Calculations on BaBr$_{2}$H [P2/m] with LDA (remark: doubtful: it includes the strain energy of another functional's geometry) yield a formation energy of -1.91 eV/atom. With LDA, we obtain for CoFeGaTi [F$\bar{4}$3m] a formation energy of -0.58 eV/atom. With PBEsol, we obtain for Cs2SnH6 [Fm-3m] a formation energy of -0.08 eV/atom. Calculations on GaAl4Sb3As2 [R3m] with HSE06 yield a formation energy of -0.35 eV/atom. With HSE06, we obtain for Al$_{3}$In$_{3}$P$_{2}$Sb$_{4}$ [P3m1] a formation energy of -0.26 eV/atom. With HSE06, we obtain for Cd$_{2}$O$_{8}$Sn$_{3}$ [C2/m] a formation energy of -1.48 eV/atom. With r2SCAN, we obtain for HfIn$_{2}$Ti$_{5}$ [Cmmm] a formation energy of -0.16 eV/atom. Calculations on Ga$_{2}$IrLi [Fm$\bar{3}$m] with MS2 yield a formation energy of -0.50 eV/atom. With LDA, we obtain for As$_{2}$In$_{2}$K$_{2}$O [C2/m] (remark: doubtful: it includes the strain energy of another functional's geometry) a formation energy of -0.82 eV/atom. Calculations on NiRu$_{2}$Ti [P4/mmm] with r²SCAN+rVV10 yield a formation energy of -0.31 eV/atom. With LDA, we obtain for CaGa$_{4}$ [I4/mmm] a formation energy of -0.40 eV/atom. With r2SCAN, we obtain for CoGeMnTi [F$\bar{4}$3m] a formation energy of -0.35 eV/atom.